DFT results

1. TiNiSi2 [P4/mmm, no. 123], +1.5% (010) biaxial strain, out-of-plane dimension fixed: SevenNet-l3i5 (machine-learned potential) strain-induced change in total energy 4.975 meV atom⁻¹, average in-plane stress (σ_xx + σ_yy)/2 (tensile > 0) 3.973 GPa
2. ordered Zn0.5Hg0.5Te [P-4m2, no. 115], (001) in-plane biaxial strain of +1%: WC strain-induced change in total energy 0.792 meV atom⁻¹, average in-plane stress (σ_xx + σ_yy)/2 (tensile > 0) 0.489 GPa